Q: What does PBEsol give for Mo substituting for Ta in TaNbCo3Cu (Amm2) (1 in 6)?
A: The DOS near E_F (about ±0.4 eV) is 1.329 states/eV per atom.

Q: What does PET-MAD-S 1.6 (machine-learned potential) give for Fr3Cu3Sb2 (R-3m, rhombohedral)?
A: The compression modulus is 24 GPa.

Task: estimate the rSCAN result for CaMgS2(001) surface (Cmcm, orthorhombic) (16.4 Å film).
Answer: E_vac − E_CBM 1.76 eV

Task: estimate the PBEsol result for a neutral As vacancy (site 4 of 4) in InGa4NAs4 (Cm) (30-atom cell) (remark: doubtful: the moment doesn't fit the electron count, so bands are partly filled on this k-mesh).
Answer: net spin magnetic moment per cell 0.570 μ_B and largest on-site spin moment 0.033 μ_B

Task: estimate the HSE12 result for HfCuZn (P-62m, hexagonal).
Answer: computed bandgap energy 0.00 eV

Q: What does HISS give for CoNi3Cu2(11-20) surface (P3m1, trigonal) (7.4 Å film)?
A: The DOS near E_F (about ±0.2 eV) is 0.232 states/eV per atom, the spin polarisation near the Fermi level is 11.10 % and the largest on-site spin moment is 2.420 μ_B.

Task: estimate the MACE-MPA-0 (machine-learned potential) result for In3Au2Sb3P2 (C2/m, monoclinic).
Answer: compression modulus 57 GPa

Q: What does r²SCAN give for Mn substituting for Hf in Hf2AlGe4 (P-4m2) (1 in 8)?
A: The DOS near E_F (about ±0.4 eV) is 0.312 states/eV per atom, the spin polarisation near the Fermi level is 12.87 %, the net spin magnetic moment per cell is 2.8 μ_B and the largest on-site spin moment is 3.718 μ_B.

Task: estimate the PET-OMat-S (machine-learned potential) result for Ag8Ge (I4/mmm, tetragonal) (remark: without LO-TO splitting).
Answer: highest Γ-point phonon frequency 136 cm^-1

Task: estimate the HSE06 result for Pb3Sn2S4Se (Imm2, orthorhombic).
Answer: computed width of the largest electronic gap close to E_F 0.271 eV and computed occupied-unoccupied gap 0.271 eV

Q: What does HSE06 give for the neutral point defect Mg_Zr (site 5 of 5) in Mg3HfZr12 (P4/mmm, tetragonal) (32-atom cell, from the pure elements) (remark: doubtful: it includes the strain energy of another functional's geometry)?
A: The E_f is 0.37 eV.

Q: What does optB88-vdW give for the point defect Ge_Mo in molybdite (MoO3) (25% Ge)?
A: The net spin magnetic moment per cell is 2 μ_B and the largest on-site spin moment is 0.948 μ_B.

Task: estimate the BEEF-vdW result for Cr2CoB2(101) surface (P4/mbm, tetragonal) (9.1 Å film) (remark: doubtful).
Answer: work function Φ 4.41 eV

Task: estimate the r2SCAN+D3(BJ) result for La5NS4 (R-3m, rhombohedral).
Answer: heat of formation -2.33 eV atom⁻¹

Q: What does r2SCAN+D3(BJ)+SOC give for Hf2N(010) surface (Pnnm, orthorhombic) (10.9 Å film)?
A: The work function Φ is 3.70 eV.

Q: What does HSE06 give for ordered Cd0.2Hg0.8Se0.4Te0.6(100) surface (I-4m2, tetragonal) (9.0 Å film)?
A: The computed minimum direct band gap is 1.264 eV.